First-principles data

According to HSE, a W-for-Al substitution (W_Al) in GaAl3P4 (#215) (an ordered alloy) (remark: spin-orbit coupling matters here, and is left out; less sure for a partly filled d or f shell; a charge may not be stable) has a transition level ε(2+/1+) measured from the VBM of 0.02 eV and a transition level ε(2+/1+) measured down from the CBM of 2.28 eV.
According to ωB97M-V//r²SCAN+rVV10, the etch step *TiCl2 + *O + HF(g) + HF(g) → *TiCl2-F + *O-H + HF(g), where F is shared with Ti (HF splitting its H-F bond over TiCl2 and O, with a second HF as the proton's relay) on (110)-oriented rutile TiO2 whose chlorinated surface holds 2.6 terminal and 2.6 bridging Cl ligands per square nanometre (at a site where one Ti atom starts bonded to O at 1.83, O at 1.84, O at 1.96, O at 2.01, Cl at 2.47, Cl at 2.50 Å, 1.15 nm² cell) (remark: not checked against measurements; a barrierless path may exist; a higher saddle may lie on the way; includes the strain of a crowded layer; sensitive to the slab's thickness; the barrier may be largely the molecule's release from another site; the saddle covers only a later part of the step) has a reaction barrier with respect to the adsorbed reactant of 1.68 eV and an E_TS relative to the separated reactants of -0.10 eV.
At the ωB97M-V/SMD//B3LYP-D4 level, the F⁻-induced scission of the Y–O bond of Y(OH)2(H2O)-OSi(OH)3 (a model cluster for Y silicate) in water (3 further explicit waters, etchant at 1 mol/L, a path on which the metal first binds the new group) (remark: this method missed its lab check; includes the metal's uptake of water; the metal may hold too few waters; forms with a further bridge, which can be much lower, were left out) shows an E_el(intermediate) − E_el(separated reactants) with the bond intact and a new non-H2O ligand on the metal of -140.6 kJ mol⁻¹, a second-step (Y–O bond scission) transition-state electronic energy relative to the reactants at infinite separation of -108.0 kJ mol⁻¹ and an electronic energy of the post-reaction complex with respect to the separated reactants of -116.4 kJ mol⁻¹.
At the DD-r²SCAN level, C on La's site in hexagonal La2O3 (P-3m1) (net spin 1 μB at charge -2 and 2 μB at charge -3, in a metastable form at charge -3) (remark: it has rearranged away from the named sites; one charge is never the lowest (negative U); the same atoms are lower as another defect; one vibration describes it poorly; the host also self-traps holes; such values missed their lab check) shows a FWHM at 0 K of the luminescence from hole capture by a centre of charge -3 of 0.42 eV.
At the PBEsol ΔSCF on HSE06 geometries level, a Hf atom (bonded to 6 O at 2.07 to 2.37 Å; 2.5 Å from the defect's centre; 3.5 Å into the amorphous HfO2 from the interface) at an O vacancy (charge -2; spin moment 2 μB; 5.1 Å into the amorphous HfO2 from the interface) in a stack of amorphous HfO2 on amorphous Al2O3 (remark: atoms' shifts narrowly missed their lab check; one small model of the interface; the mean of any spin-split line; includes a wider rearrangement of the stack; the frozen core made Hf's shifts 21% too large in test molecules) shows an E_B(Hf 4f, with defect) − E_B(Hf 4f, same atom without defect) of -1.69 eV.
According to RPBE on rescaled r²SCAN geometries, a S interstitial defect (S_i) in Ni3Al (#221) (under 1 bar of S2, if no compound forms) (remark: not checked against measurements; run without spin, though r2SCAN would give the crystal moments) has a log₁₀ solubility of S (S/host atomic ratio) at 100 °C of -16.0, a log₁₀ solubility of S (S/host atomic ratio) at 400 °C of -11.6 and a log₁₀ solubility of S (S/host atomic ratio) at 800 °C of -9.5.
According to rev-vdW-DF2 on r²SCAN+rVV10 geometries, the reaction P-O + CH3OH → P-OCH3 + H-O of one molecule with one P-O bond in phosphosilicate glass (P/Si molar ratio 0.125, simulated as Si32P4O74) (at one 1.59 Å bond picked for a low transition state, with the attacked P bonded to 4 O, and the leaving O to 1 P and 1 Si at an angle of 136° to the bond) (remark: the same calculation in r2SCAN+rVV10 missed its lab check on reaction energies; the glass is a bond-switching model) has an energy of reaction from the separated gas molecule and glass, negative when energetically favored of -0.74 eV.
At the r²SCAN level, an Er-for-Mg substitution (Er_Mg) in MgAl2O4 spinel shows a r_min(Er–O), charge state q = 0 of 2.04 Å and an off-center displacement of Er (charge state 0) of 0.18 Å.
According to RPBE//rev-vdW-DF2, the reaction Ni(EtCp)2* → Ni(EtCp)* + (EtCp)* on Al/Ni-terminated NiAl(110) precovered with 4.9 C2H5 per nm² (1.64 nm² cell) (remark: only an estimate, as no saddle converged) has a TS energy vs. gas-phase reactant of 3.35 eV.
At the r²SCAN level, polar o-HfO2 with 6.25% of the cations replaced by Sc and 1.56% of the O sites left vacant as compensation ((111) film at 0% biaxial strain, one quasi-random Hf30Sc2O63 cell, lowest unconstrained path found for polarization reversal in 32 formula units) (remark: not checked against measurements) shows a ferroelectric switching barrier of 42.6 meV per formula unit.
At the r²SCAN level, an In atom (bonded to 5 O; 3.85 Å from the defect) at an O vacancy holding one H (charge +1; as H on metal; the missing O was bonded to 1 In and 2 Ga; nearest metals Ga at 1.7 Å, Ga at 2.1 Å, In at 2.5 Å, Ga at 3.0 Å and Zn at 3.6 Å) in amorphous In-Ga-Zn oxide (In:Ga:Zn = 3:2:1) (remark: not checked against measurements; a learned potential made the glass; without the cell's charged background, about 0.2 eV higher per unit of positive charge; with the core hole its sign may differ) shows an In 1s binding energy shift in the initial-state approximation, relative to the In mean in the pristine film of -0.30 eV and a ΔE_B(In 1s, initial state) with respect to the same site in the defect-free cell of -0.18 eV.
According to RPBE, a single Sb adatom at a B step (with a triangular microfacet) of Ti(0001) has a ΔE(terrace → step foot) of -0.563 eV.
According to HSE06 ΔSCF on r²SCAN+rVV10 geometries, an N atom (in C8H24N4Ta; bonded to 2 C and Ta, and to Ga of the surface) of the adsorbed product of the step Ta(NMe2)5 → Ta(NMe2)4* + NMe2* on clean amorphous InGaZnO4 surface (coverage 0.86 per nm²) (remark: not checked against measurements; one small patch, and a learned potential made the glass; the product may have lower forms) has a N 1s BE shift, ref. N bonded to 2 C and Ta in gaseous Ta(NMe2)5, averaged over 5 such atoms of 1.52 eV.
According to HSE, the N–S complex (N_C–S_C) in diamond (C) (charge +2, spin 1/2, about C3v symmetry, nucleus: C with 3 C at 1.52 to 1.53 Å and 1 S at 1.68 Å, 2.95 Å from the atom with the most spin, mean of 3 alike) has an isotropic HFCC for ¹³C of -6.59 MHz, a dipolar ¹³C hyperfine coupling constant T (A∥ = a_iso + 2T) of 1.43 MHz, a net spin within the atom's Voronoi cell of 0.005 electrons, an integrated s spin density inside the atomic PAW sphere of -0.001 electrons and a net p-electron spin within the atom's projector augmented-wave sphere of -0.007 electrons.
At the GGA-PBEsol level, Ti diffusion along the coincidence interface of Mo(110) with Si-terminated 3C-SiC(111) (matched at 6:5 surface cells, rotated by 19.5°, SiC strained by 2.3% and 0.2%) (remark: the same calculation in r2SCAN missed its lab check; an idealized interface; may depend on the cell's width) shows an E_a along [-111], with any defect formation energy included of 3.03 eV, an E_a along [1-12], with any defect formation energy included of 3.03 eV, an activation energy difference relative to bulk diffusion, along the easiest direction of -1.35 eV and a minimum Q_gb plus segregation energy, relative to lattice diffusion of -1.47 eV.
According to HSE, the S–vacancy complex (S_O–V_O) in monoclinic HfO2 (#14) (on the O site with 3 Hf neighbours at a mean 2.08 Å and the O site with 3 Hf neighbours at a mean 2.08 Å, net spin 1 μB at charge +3 and 0 μB at charge +2, in a metastable form at charge +3) (remark: it has rearranged away from the named sites; one charge is never the lowest (negative U); such energies were too low in their lab check) has a vertical optical emission energy, conduction band to defect, charge +3 before capture of 3.74 eV.
At the r²SCAN level, the 18 In atoms in amorphous indium gallium zinc oxide with an atomic ratio of In:Ga:Zn = 1:2:1 (defect-free, quenched sample 6) (remark: not checked against measurements; a learned potential made the glass) shows a mean In 1s core-level binding-energy shift in the initial-state approximation for the 8 sites bonded to 5 O, with respect to the mean of all In sites of 0.13 eV and a mean In 1s core-level binding-energy shift in the initial-state approximation for the 9 sites bonded to 6 O, with respect to the mean of all In sites of -0.09 eV.
At the HISS level, a silicon vacancy close to the Si(001)/Si3N4 interface (9.3 Å into the Si from interface 1, at a site bonded to 4 Si, Fermi level at the VBM of Si, against Si) (remark: one site in one model; the defect moves or rebonds away from this site; not checked against measurements) shows a formation energy of the defect with charge q = -1 of 5.49 eV.
At the PBEsol ΔSCF on r²SCAN+rVV10 geometries level, a Zr atom (bonded to 4 N, and to 2 O of the surface) of intact adsorbed Zr(NMe2)4 on clean (-111)-oriented monoclinic ZrO2 surface (coverage 0.75 per nm²) (remark: its lab check passed, but had no case like this; at best metastable, as a reacted form is lower; less sure for a transition metal in a compound) shows a ΔBE(Zr 3d5/2) vs. the substrate peak of -1.07 eV.
According to transition-state theory with Eckart tunneling on PBE0-D3(BJ)//ωB97X-D3(BJ), the gas-phase ligand exchange Ru(Me-amd)2(CO)2 + AlCl3 → Ru(Me-amd)Cl(CO)2 + Al(Me-amd)Cl2 (Me-amd: N,N'-dimethylacetamidinate) (remark: not checked against measurements; in ωB97M-V at 300 °C it's limited by collisions, so only an upper bound; overstated, as the saddle lies below the reactants; the pair may be trapped as a complex) has a log10 of the high-pressure-limit rate constant (cm³ molecule⁻¹ s⁻¹) at 100 °C of -9.6, a log10 of the high-pressure-limit rate constant (cm³ molecule⁻¹ s⁻¹) at 200 °C of -9.6, a log10 of the high-pressure-limit rate constant (cm³ molecule⁻¹ s⁻¹) at 300 °C of -9.6 and a log10 of the high-pressure-limit rate constant (cm³ molecule⁻¹ s⁻¹) at 400 °C of -9.5.
At the TASK level, near-interfacial O_i defect in an a-HfO2/a-In2O3 stack (1.4 Å into the amorphous In2O3 from interface 1, bonded to 2 In + 1 O at charge +2, bonded to 4 In at charge -2) (remark: one site in one model; the glass itself may hold the carrier; includes a wider rearrangement of the stack; the defect moves or rebonds away from this site; not converged with the cell's size; its depth differs with its charge; the same calculation in HSE06 missed its lab check) shows a defect level (+2/0) above E_V of a-In2O3 of 0.12 eV.
At the harmonic transition-state theory on rev-vdW-DF2 level, the surface reaction CH2CCH(CH2)O_ads → CH2CH(O)CCH_ads + H_ads on single-crystal Rh(100) (remark: this method missed its lab check on barriers) shows a log10 of the rate constant of the forward reaction in s⁻¹ at 200 °C of 11.3, a log10 of the rate constant of the forward reaction in s⁻¹ at 300 °C of 11.6, a log10 of the rate constant of the forward reaction in s⁻¹ at 400 °C of 11.8 and a log10 of the backward rate constant in site⁻¹ s⁻¹ at 300 °C and unit coverages of 7.0.
According to GGA-PBEsol, the band of the scissor of SiH2 bonded to Cl and Ge (one mode per cell) at the reacting site after the step SiH3Cl(g) → SiH2Cl* + H* (at neighbouring atoms of two dimers in one row (bare Si and bare Ge)) on (2×1) reconstruction of clean Si(001) (2.4 nm² cell) (remark: not checked against measurements; the product may have lower forms) has an absolute IR intensity A per cell (E-field perpendicular to the surface) of 20 km/mol.
At the r²SCAN with semicore states level, an O atom (bonded to 1 Ga and 2 Zn at 1.81 to 1.91 Å) in a-Ga-Zn-O (cation ratio Ga:Zn = 1:1) (defect-free, quenched sample 6) (remark: such values missed their lab check; a learned potential made the glass; the sign means little, as η is near 1) shows a nuclear quadrupole coupling constant C_Q of ¹⁷O of 4.70 MHz.
At the LAK ΔSCF on r²SCAN geometries level, an O atom (neighbours Ga at 1.81 Å (which has 4 O), Zn at 1.88 Å (4 O), In at 2.15 Å (5 O); 3.6 Å from the defect) at an O vacancy (charge 0; the missing O was bonded to 2 In and 1 Ga; nearest metals In at 1.7 Å, Ga at 1.8 Å, In at 2.6 Å, Zn at 3.7 Å and Ga at 3.8 Å) in amorphous indium gallium zinc oxide with an atomic ratio of In:Ga:Zn = 10:1:1 (remark: not checked against measurements; a learned potential made the glass) shows an O 1s BE shift vs. mean O BE of the defect-free film of 0.33 eV.
At the r²SCAN ΔSCF on r²SCAN+rVV10 geometries level, an N atom (in C12H31MoN4, which has no bond to the surface; bonded to 2 C and Mo) of reacted Mo(NtBu)2(NMe2)2 (turned into C12H31MoN4 (with H from the slab, with no bond to the surface)) on H-covered Ru(0001) (θ = 1 ML, fcc sites) (coverage 0.63 per nm²) (remark: not checked against measurements; other products may be lower) shows an initial-state part of the N 1s shift (relative to N bonded to 2 C and Mo in gaseous Mo(NtBu)2(NMe2)2, after adding the adsorbate-free surface's work function) of 2.57 eV.
At the LAK on r²SCAN geometries level, an In atom (bonded to 6 O; to 5 O without the defect; 2.04 Å from the defect) at an O vacancy with one H 4.2 Å away (charge +1; as H on metal; the missing O was bonded to 3 In and 1 Zn; the metals nearest to the vacant site are In at 2.0 Å, In at 2.3 Å, In at 2.5 Å, Zn at 2.6 Å and Zn at 2.6 Å) in a-In-Zn-O (cation ratio In:Zn = 1:1) (remark: such values missed their lab check, which had only other elements; a learned potential made the glass) shows a ¹¹⁵In NQCC (C_Q) of -153 MHz.
At the TASK on r²SCAN geometries level, bulk AlAs (F-43m) in which 3.12% of the aluminum sites are occupied by silicon (impurity density 6.8×10²⁰ cm⁻³) (periodic array of neutral dopants, at the undoped r2SCAN lattice, no spin-orbit coupling) (remark: the same calculation in HSE06 missed its lab check) shows a Fermi energy E_F above the valence-band maximum (VBM) of 2.690 eV, a m*_e,opt of 0.445 mₑ and an intraband plasma frequency of 1.45 eV.
According to HISS, the molecular N2 interstitial defect in amorphous InZnO (In/Zn = 1/3) (mean over sites beside voids) (remark: a learned potential made the glass; not checked against measurements; a lower hop is often missed; one hop doesn't show how mobile it is; the sites that gave a value needn't be typical) has a lowest single-hop migration barrier of N2 in charge state 0 of 1.55 eV.
According to DD-PBE0, O at an interstitial site in amorphous Ga-Zn oxide (Ga:Zn = 5:1 at. ratio) (at a site where it rests at charge 0 as a peroxide ion, with O bonded to Ga at 1.92 Å, Ga at 2.02 Å, and O bonded to Zn at 1.99 Å, Ga at 2.05 Å, Fermi level at the conduction band minimum, against ½O2) (remark: a learned potential made the glass; not checked against measurements, and a related check on crystals missed; one site in one model) has a formation energy at charge 0 of 1.57 eV and a formation energy at charge -2 of -3.38 eV.
According to r²SCAN+rVV10//rev-vdW-DF2, the reaction Pt(CH2CHCH2)2* → Pt(CH2CHCH2)* + CH2CHCH2* on Si-terminated PtSi(011) (axes b < a < c) precovered with 17.7 Pt per nm² (1.58 nm² cell) (remark: the same calculation in rev-vdW-DF2 missed its lab check on clean surfaces' barriers; the surface itself rearranges; it binds differently on the clean surface) has a ΔE_a,app (covered − clean), with gas-phase reference states of 0.51 eV.
According to rev-vdW-DF2, the band of the antisymmetric C-H stretch of CH3 bonded to N (the lower in wavenumber of 2 such; 5 modes per cell) at the reacting site after the step La-O-H* + Hf(NMe2)4 → La-O-Hf(NMe2)3* + HNMe2 (earlier: LaCp3 binds at O-H and loses Cp as CpH, then H2O replaces the grafted group's Cp with OH, releasing CpH (twice)) on α-cristobalite SiO2(101) with 4.9 single silanols per nm² (1.6 nm² cell) (remark: not checked against measurements; other bonds also changed, which the equation doesn't show; the product may have lower forms) has an absolute IR intensity A per cell (E-field perpendicular to the surface) of 61 km/mol.